{"formula": "cerussite (lead carbonate)", "xc": "HSE06, corrected for spin-orbit coupling", "formation energy from the elements [eV per atom]": -1.32, "expt.": "formation enthalpy -168 kcal/mol (298 K)"}
{"formula": "Ca2AlTaO6", "sg": "P21/c, monoclinic", "xc": "r2SCAN+rVV10, corrected for spin-orbit coupling", "formation energy from the elements [eV per atom]": -3.43}